## Ta2NaKO6 in Amm2, orthorhombic, +3% biaxial strain in the (100) plane, other dimensions held
HSE06@PBE results
theoretical bandgap energy: 4.3 eV

## W5Ti7 in Cmmm, orthorhombic
r²SCAN results
largest Ti–ligand distance in the first coordination shell: 3.510 Å

## MnS2 in P-3m1
HSE results
total magnetic moment per atom: 1.0 μ_B/atom

## oxovanadium(V) phosphate in P4/nmm, tetragonal, started as P4/nmm
HSE results
remark: doubtful: it relaxed to a cell whose proportions differ from the given one's by over 8%
theoretical bandgap energy: 3.1 eV

## CO2 in Pa-3, at 1 GPa
HSE06+D3 results
theoretical bandgap energy: 8.7 eV

## PdTaTe4 in Cm, monoclinic
r2SCAN+rVV10 results
mean density of states in a window of roughly ±0.2 eV centred on EF: 0.537 states/eV per atom

## SrBaPBr in R3m, rhombohedral
PET-OMat-S (machine-learned potential) results
remark: without LO-TO splitting
highest-frequency Γ mode without LO–TO splitting: 220 cm⁻¹

## lanthanum(III) iodide, ultrathin sheet
r²SCAN results
E_vac − E_VBM: 6.2 eV

## Rb2K2ZnBi2 in R-3m
PBE0 results
theoretical lowest direct band-gap energy E_dir: 1.712 eV

## CsBrCl6 in C2/m, monoclinic
OFR2 results
average volume per atom: 32 Å3/atom

## NaCdCO3F in P-6m2
HSE06@PBE results
theoretical bandgap energy: 4.0 eV

## Ni4PtFe2Mn in P4/mmm, tetragonal
MACE-MPA-0 (machine-learned potential) results
remark: without LO-TO splitting
highest-frequency Γ mode without LO–TO splitting: 257 cm⁻¹

## PtNi2Cd6 in P-3m1, trigonal
DFT-LDA results
mean density of states in a window of roughly ±0.2 eV centred on EF: 0.469 states/eV per atom

## GaCrMgO4 in Imma, orthorhombic
r²SCAN results
remark: not the ground state
total magnetic moment per atom: 0.4 μ_B/atom

## PdFeSe4 in C2/m, monoclinic, spins parallel
DFT-LDA results
maximum local spin moment: 1.257 Bohr magnetons

## CdZn2Au8 in C2/m, monoclinic
MACE-MPA-0 (machine-learned potential) results
lowest zone-centre optic mode frequency (negative when imaginary): 35.79 cm⁻¹

## Sn3TiS6Se2 in R-3m, rhombohedral
r²SCAN results
threshold energy for strong absorption (10 per micrometer): 1.391 eV
reflectivity at 589 nm: 29.12 %
index of refraction at 589 nm: 3.113
extinction coefficient at 589 nm: 0.807
index of refraction at 193 nm: 2.108
extinction coefficient at 193 nm: 2.127

## rhombohedral elemental sulfur in R-3, rhombohedral, -1.5% biaxial strain in the (11-20) plane
HSE06+D3 results
mass density: 2.097 g cm⁻³
average distance from each atom to its closest neighbor: 2.043 Å
smallest first-neighbour distance of sulfur: 2.043 Å
largest S–ligand distance in the first coordination shell: 2.045 Å
experiment: unstrained S (epsilon rhombohedral (S6 rings), R-3): density = 2.14 g/cm³

## VZr2HfN4 in C2, monoclinic, spins ferromagnetic
GGA-PBEsol results
total magnetic moment per atom: 0.1 μ_B/atom

## Nb2MgC in R3m, rhombohedral
RPA@PBEsol results
remark: doubtful: it includes the strain energy of another functional's geometry
formation enthalpy: -0.3 eV/atom

## Sc2Ge2Se7 in C2/m, monoclinic
MACE-MPA-0 (machine-learned potential) results
VRH shear modulus G: 13.08 GPa
Young's modulus (Voigt–Reuss–Hill average): 35.32 GPa
Poisson's ratio νH in the Hill approximation: 0.350
longitudinal acoustic velocity (polycrystalline average): 3.684 km s⁻¹
shear sound speed (polycrystalline): 1.767 km s⁻¹
ΘD (elastic): 193.9 K

## Al4GeSb2Se in I-42m, tetragonal, on the lattice of Ga4GeSb2Se
r²SCAN results
VRH shear modulus G: 33.73 GPa
Young's modulus (Voigt–Reuss–Hill average): 85.26 GPa
elastic stiffness constant C11: 90.65 GPa
elastic stiffness constant C12: 45.40 GPa
elastic stiffness constant C13: 44.38 GPa

## Sc3HfBe8 in Fmmm, orthorhombic
r2SCAN+SOC results
mean density of states in a window of roughly ±0.4 eV centred on EF: 0.585 states/eV per atom

## GaW3C2 in P63/mmc, hexagonal, on the lattice of Ta3GaC2
OFR2 results
mean density of states in a window of roughly ±0.4 eV centred on EF: 0.645 states/eV per atom